First-principles data

DD-RSH-CAM gives monoclinic CaLi₄As₂ in C2/m (on the lattice of CaLi4P2) a computed direct gap Eg,dir of 2.707 eV.

DFT-PBEsol predicts that orthorhombic Mn₅Al in Cmmm has a polycrystalline longitudinal elastic wave velocity vl of 6.751 km/s, a speed of sound (shear waves, polycrystal) of 3.615 km/s and a Debye temperature from elastic constants of 539.6 K.